DFT results

Task: estimate the HSE06 result for the (0 0 1) surface of SrNi4P2 (P4_2/mnm, no. 136) (7.0 Å film).
Answer: density of states within about 0.2 eV of the Fermi level 0.573 states/eV per atom

Task: estimate the PBEsol result for CaMgGa2Al (I-4m2, no. 119).
Answer: density of states within about 0.2 eV of the Fermi level 0.248 states/eV per atom, shear modulus (Hill average) 42.24 GPa, Young's modulus (Hill average) 101.5 GPa, elastic constant C11 102.6 GPa, elastic constant C12 35.26 GPa and elastic constant C13 26.02 GPa

Task: estimate the MS1 result for ZrTaC2 (P4/nmm, no. 129).
Answer: density of states within about 0.2 eV of the Fermi level 0.232 states/eV per atom

Task: estimate the r2SCAN result for the (10-10) surface of Mg2Rh (P-62m, no. 189) (12.9 Å film).
Answer: density of states within about 0.2 eV of the Fermi level 0.317 states/eV per atom

Q: What does r2SCAN give for LuCoH3 (Cmcm, no. 63)?
A: The density of states within about 0.2 eV of the Fermi level is 0.182 states/eV per atom.

Q: What does r2SCAN give for the (0 0 1) surface of ordered Hf0.8Ti0.2N (I4/m, no. 87) (8.9 Å film)?
A: The density of states within about 0.2 eV of the Fermi level is 0.396 states/eV per atom.

Q: What does PBEsol give for the (11-20) surface of ScZnIn (P6_3mc, no. 186) (4.5 Å film)?
A: The density of states within about 0.2 eV of the Fermi level is 0.797 states/eV per atom.

Task: estimate the LDA result for the (110) surface of In3Se2S2 (C2/m) (11.1 Å film).
Answer: density of states within about 0.2 eV of the Fermi level 0.253 states/eV per atom

Task: estimate the HLE17 result for the (10-10) surface of SrMgAl4 (P6/mmm, no. 191) (16.1 Å film).
Answer: density of states within about 0.2 eV of the Fermi level 0.615 states/eV per atom

Task: estimate the r2SCAN+SOC result for the (0 0 1) surface of Y3Ge2Si2 (C2/m, no. 12) (13.4 Å film).
Answer: density of states within about 0.2 eV of the Fermi level 0.404 states/eV per atom

Q: What does PBEsol give for the (10-10) surface of Nb2CrFe3 (P6_3/mmc, no. 194) (8.3 Å film)?
A: The density of states within about 0.2 eV of the Fermi level is 1.522 states/eV per atom, the spin polarisation near the Fermi level is -14.69 % and the largest spin moment on one atom is 1.876 μB.

Q: What does r2SCAN give for the (1 0 0) surface of Au2InSn (Pmmn, no. 59) (4.2 Å film)?
A: The density of states within about 0.2 eV of the Fermi level is 0.429 states/eV per atom.